{"compound": "spinel LiTi₂O₄", "space_group": "Fd3̄m", "method": "GFN1-xTB (tight binding)", "density of states N(E) averaged over approximately E_F ± 0.4 eV [states/eV per atom]": 0.501}
{"compound": "Ni₄In₇Sb", "space_group": "R3m", "system": "under biaxial strain of -1.2% in the (0001) plane", "method": "LDA", "density of states N(E) averaged over approximately E_F ± 0.4 eV [states/eV per atom]": 0.399, "E_strain [meV/atom]": 2.313, "mean biaxial stress (tension positive) [GPa]": -1.858}
{"compound": "Ag₉InSnBi", "space_group": "P3m1", "method": "AM05", "density of states N(E) averaged over approximately E_F ± 0.4 eV [states/eV per atom]": 0.308}
{"compound": "pentaniobium trisilicide", "space_group": "I4/mcm", "method": "rev-vdW-DF2", "density of states N(E) averaged over approximately E_F ± 0.4 eV [states/eV per atom]": 0.429}
{"compound": "CsMo₂O₆", "space_group": "Fd3̄m", "method": "LDA", "density of states N(E) averaged over approximately E_F ± 0.4 eV [states/eV per atom]": 0.507, "max. atomic spin moment m_s [Bohr magnetons]": 0.000}
{"compound": "chromium(III) nitride", "space_group": "I4/mmm", "system": "under biaxial strain of +0.5% in the (001) plane", "method": "LDA", "remark": "doubtful", "density of states N(E) averaged over approximately E_F ± 0.4 eV [states/eV per atom]": 0.723}
{"compound": "Ge₃C₂S₂", "space_group": "P3", "system": "under biaxial strain of +2% in the (0001) plane", "method": "LDA", "density of states N(E) averaged over approximately E_F ± 0.4 eV [states/eV per atom]": 0.176}
{"compound": "Sn₂Si₄C₅Ge", "space_group": "Cm", "system": "sheared by +2.25% between the [010] and [100] axes", "method": "rev-vdW-DF2", "density of states N(E) averaged over approximately E_F ± 0.4 eV [states/eV per atom]": 0.113, "E_strain [meV/atom]": 1.940, "shearing stress [GPa]": 1.956}
{"compound": "HfZrTi2Nb2N6", "space_group": "P3m1", "system": "+2.4% biaxial strain in the (0001) plane", "method": "PBEsol", "density of states N(E) averaged over approximately E_F ± 0.4 eV [states/eV per atom]": 0.406, "mean biaxial stress (tension positive) [GPa]": 9.836}
{"compound": "WAsBr", "space_group": "P6̄m2", "method": "optB86b-vdW", "density of states N(E) averaged over approximately E_F ± 0.4 eV [states/eV per atom]": 0.530, "total energy with respect to the P63mc-ordered phase [meV/atom]": 157.7}
{"compound": "ZrV₄C₃", "space_group": "P6₃/mmc", "system": "under an applied pressure of 5 GPa", "method": "LDA", "density of states N(E) averaged over approximately E_F ± 0.4 eV [states/eV per atom]": 0.658}
{"compound": "TaNb₃Co₈", "space_group": "R3m", "method": "LDA", "density of states N(E) averaged over approximately E_F ± 0.4 eV [states/eV per atom]": 1.558, "max. atomic spin moment m_s [Bohr magnetons]": 0.018}
{"compound": "VS", "space_group": "Cmcm", "method": "r2SCAN", "density of states N(E) averaged over approximately E_F ± 0.4 eV [states/eV per atom]": 0.758}
{"compound": "Mg₂Mn₂N", "space_group": "P4/mmm", "method": "TPSS", "density of states N(E) averaged over approximately E_F ± 0.4 eV [states/eV per atom]": 0.558, "max. atomic spin moment m_s [Bohr magnetons]": 3.765}
{"compound": "ZrTiVN₃", "space_group": "P3̄m1", "system": "P3̄m1-ordered, unlike-pair fraction 0%", "method": "optB88-vdW", "density of states N(E) averaged over approximately E_F ± 0.4 eV [states/eV per atom]": 0.564}
{"compound": "Ta₅W₂C₇", "space_group": "R3̄m", "system": "under biaxial strain of +0.75% in the (0001) plane", "method": "PBE", "density of states N(E) averaged over approximately E_F ± 0.4 eV [states/eV per atom]": 0.370, "E_strain [meV/atom]": 2.273, "mean biaxial stress (tension positive) [GPa]": 4.415}